DFT results

compound & case & method & remark & log10 of the unblocked reaction probability per gas-surface encounter at 300 °C (no blocking by the layer) \\
\hline
*CH3OH → *CH2OH + *H on Mo(110) predosed with oxygen to 8.0 atoms nm⁻² & A = 1.12 nm² & harmonic transition-state theory on RPBE//rev-vdW-DF2 & any barrier to entering the layer is left out & -14.5 \\
the reaction HCHO* → CH2* + O* on Ru(0001) precovered with 5.9 CH3 per nm² & 1.02 nm² cell & harmonic transition-state theory on r2SCAN+rVV10//rev-vdW-DF2 & the same calculation in rev-vdW-DF2 missed its lab check on clean surfaces' barriers; any barrier to entering the layer is left out & -1.5 \\